Sc<sub>2</sub>HfCu in P4/mmm
functional: r2SCAN meta-GGA
phonon-limited resistivity at 300 K: 49.5 μΩ cm

AgIn<sub>3</sub>Sb<sub>2</sub>Te<sub>2</sub> in P-4m2, +1% biaxial strain in the (001) plane
functional: r2SCAN meta-GGA
strain normal to the (001) plane: -1.207 %